Simulation summary

ordered Mg0.5Zn0.5O [Cm] | MACE-MPA-0 (machine-learned potential) | formation energy: -2.2 eV/atom